| Compound | Symmetry | System | Theory | Result |
|---|---|---|---|---|
| Zr2O | - | (010)-oriented film, roughly 8 Å in thickness, outermost Zr sites occupied by Sn | r²SCAN | theoretical energy band gap 0.00 eV |
| rhombohedral MnNiF6 (11-20) | R-3 | t_film = 12.4 Å | r²SCAN | electron affinity χ 8.18 eV |
| trigonal Mg2ScPd2 (10-10) | P-3m1 | t_film = 11.7 Å | HISS | near-Fermi-level density of states (DOS, window half-width ≈ 0.2 eV) 0.370 states/eV per atom |
| orthorhombic BaIrAs2 | Cmcm | - | HSE | theoretical energy band gap 0.00 eV |
| hexagonal SrAu4Zn6 | P-6m2 | Cd_Au defect (9-fold site), x_Cd = 25% | WC | near-Fermi-level density of states (DOS, window half-width ≈ 0.4 eV) 0.360 states/eV per atom |
| trigonal Hf3Se4Te2 | P3m1 | - | r2SCAN+D3(BJ) | lattice constant a 3.822 Å; lattice parameter c 19.25 Å |
| tetragonal Mg2SnSiAs4 (100) | I-4 | t_film = 15.0 Å | HISS | electron affinity χ 3.50 eV |
| tetragonal Ni6GeTe2 | I4mm | - | HSE | theoretical energy band gap 0.00 eV |